Computed values

## wurtzite zinc oxide, Mo incorporated on the Zn sublattice, q = +3, spin 1/2, defects at 1×10²⁶ m⁻³, phonon-electron scattering omitted, mean over crystal directions
r²SCAN + T-matrix and Boltzmann transport results
remark: this method missed its lab check on dopants that give free carriers; the defect's scattering is probably a little low; leaves out scattering by the defect's spin or reorientation
reduction of the lattice thermal conductivity at 300 K: 54 %
added thermal resistivity at 300 K: 24 m K/kW

## 2D PbGeSSe sheet with the SnS prototype structure, Ge and Se on the upper face and Pb and S on the lower face, nonpolar reference, at the polar phase's lattice
DFT (PBEsol) results
remark: not checked against measurements
energy relative to the polar form: 31.17 meV per 4-atom cell

## alpha-alumina, complex of Mg incorporated on the Al sublattice and C incorporated on the Al sublattice, charge -1, spin 1/2, about C1 symmetry, nucleus: Al with 6 O at 1.83 to 2.08 Å, 3.14 Å from the atom with the most spin
r²SCAN on HSE06 geometries results
remark: the isotropic part lacks core polarization
isotropic ²⁷Al hyperfine coupling a: 15.4 MHz
axial ²⁷Al hyperfine coupling b (A∥ = a + 2b): 1.46 MHz

## H_i near SiO2/4H-SiC on the polar (0001) and (0001̄) faces (model 3), 3.1 Å deep in amorphous SiO2, counted from interface 1 (Si face (0001) of 4H-SiC), coordinated by 1 O at charge +1, by 1 Si at charge -1
HSE06 hybrid DFT results
remark: one site in one model; its rebonding leaves an atom further out short of a bond; the defect moves or rebonds away from this site; its depth differs with its charge; this method missed its lab check
effective correlation energy U (charge 0): -0.34 eV

## SrTiO3(001) (tetragonal phase, TiO2 termination, no adsorbates), etch step *TiCl + HCl(g) → *TiCl-Cl + H (on 1 O) (HCl splitting its H-Cl bond; once the site has reacted with 1 HCl), in-plane supercell area: 1.21 nm2
ωB97M-V//r²SCAN+rVV10 results
remark: not checked against measurements; other bonds change too; the product isn't quite the equation's
reaction energy (from the separated reactants to the product): -1.68 eV

## zinc-blende GeSi, Mg incorporated on the Si sublattice, ordered structure, neutral charge state, 2 unpaired electrons, defect concentration 1×10²⁰ cm⁻³
r²SCAN + T-matrix and Boltzmann transport results
remark: this method missed its lab check; leaves out scattering by the defect's spin or reorientation; the change in the bonds probably reaches beyond the atoms calculated; rough, as its electronic state depends on the k-points; the real, disordered material conducts heat much less well; sensitive to a small gap between the defect's levels
mean phonon-defect scattering rate (0.5 THz): 0.048 ns⁻¹
mean phonon-defect scattering rate (1 THz): 0.86 ns⁻¹
mean phonon-defect scattering rate (1.5 THz): 6.1 ns⁻¹
mean phonon-defect scattering rate (2 THz): 100 ns⁻¹
mean phonon-defect scattering rate (3 THz): 100 ns⁻¹
mean phonon-defect scattering rate (4 THz): 83 ns⁻¹

## a free-standing (0001) film of 10 cation layers cut from wurtzite (P63mc) GaN, 2×2 cell, with 1 × (N³⁻ added on the positive face and N³⁻ taken off on the negative face) per 35 Å² cell
r²SCAN+rVV10 results
remark: not checked against measurements; unsure, as the film's gap is nearly or fully closed in r2SCAN+rVV10
surface energy (mean of both faces): 3.04 J/m²
energy relative to the bulk wurtzite (P63mc) phase: 333.5 meV per cation
energy change from the bare film (per pair of charges put on the faces, negative if favorable): -2.303 eV
vacuum level at the polarization's positive face minus that at its negative face: -1.02 eV

## the reaction SiH2Cl2* → SiHCl2* + H* on Si-terminated NbSi2(10-12) precovered with 16.3 F per nm², 1.53 nm² cell
optB88-vdW//rev-vdW-DF2 results
remark: the same calculation in rev-vdW-DF2 missed its lab check on clean surfaces' barriers; the surface itself rearranges; the layer rearranges into a higher form than its reference, and a lower one may exist; an adsorbed state may be short-lived; the layer has a lower arrangement that the search missed; counts from the reactant's rearranged layer; may include a further rebuilding of the surface; no saddle, and the path may rise further
energy of the proposed path's top above the separately adsorbed products: 0.03 eV